First-principles data

compound & symmetry & functional & result \\
\hline
orthorhombic CuPd2Sn & #59 & DFT-r2SCAN & quadrupole coupling size (Cu) 7.10 MHz; highest NQR line (Cu) 3.58 MHz; field gradient Vzz (Sn) 3.45 ×10²¹ V/m²; field gradient's asymmetry (Sn) 0.02 \\
triclinic C10H12N2O8S2 & #2 & r²SCAN+rVV10 & quadrupole coupling size (S) 12.6 MHz; highest NQR line (S) 6.36 MHz \\
orthorhombic Ag5AsCl2Se4 & #38 & r²SCAN+rVV10 & quadrupole coupling size (Cl) 11.4 MHz; highest NQR line (Cl) 5.73 MHz \\
tetragonal Sc2Sn2Zn & #127 & DFT-r2SCAN & quadrupole coupling size (Zn) 0.435 MHz; highest NQR line (Zn) 0.130 MHz; field gradient Vzz (Sn) -16.9 ×10²¹ V/m²; field gradient's asymmetry (Sn) 0.33 \\
rhombohedral CrIn2O6V & #146 & r²SCAN+U & quadrupole coupling size (V) 10.5 MHz; highest NQR line (V) 2.24 MHz \\
cubic Ba12Ga3O4 & #204 & r²SCAN+rVV10 & quadrupole coupling size (Ga) 9.01 MHz; highest NQR line (Ga) 4.65 MHz; field gradient Vzz (O) 0.48 ×10²¹ V/m²; field gradient's asymmetry (O) 0.00; quadrupole coupling size (O) 0.297 MHz; highest NQR line (O) 0.089 MHz \\
LaMnFeGe2 & I-4m2 & DFT-r2SCAN & quadrupole coupling size (Mn) 8.71 MHz; highest NQR line (Mn) 2.48 MHz; field gradient Vzz (Fe) -2.63 ×10²¹ V/m²; field gradient's asymmetry (Fe) 0.17; field gradient Vzz (Ge) 10.5 ×10²¹ V/m²; field gradient's asymmetry (Ge) 0.23 \\
Mg2Ga2Se2S3 & P-3m1 & r²SCAN+rVV10 & quadrupole coupling size (Ga) 30.7 MHz; highest NQR line (Ga) 15.4 MHz; field gradient Vzz (Se) -13.4 ×10²¹ V/m²; field gradient's asymmetry (Se) 0.00 \\
tetragonal ordered BaMg0.5Zn0.5 & #123 & DFT-r2SCAN & quadrupole coupling size (Mg) 1.14 MHz; highest NQR line (Mg) 0.341 MHz; field gradient Vzz (Zn) 0.78 ×10²¹ V/m²; field gradient's asymmetry (Zn) 0.00; quadrupole coupling size (Zn) 2.30 MHz; highest NQR line (Zn) 0.691 MHz \\
tetragonal ordered Cs0.5Rb0.5SrAs & #99 & r²SCAN+rVV10 & quadrupole coupling size (Rb) 8.26 MHz; highest NQR line (Rb) 4.13 MHz; field gradient Vzz (Sr) 4.22 ×10²¹ V/m²; field gradient's asymmetry (Sr) 0.08; quadrupole coupling size (Sr) 31.1 MHz; highest NQR line (Sr) 5.18 MHz \\
CaMgAu4 & C2/m & DFT-r2SCAN & quadrupole coupling size (Mg) 0.697 MHz; highest NQR line (Mg) 0.192 MHz \\
BaRu2Al9 & P6/mmm & DFT-r2SCAN & quadrupole coupling size (Ru) 21.8 MHz; highest NQR line (Ru) 6.55 MHz \\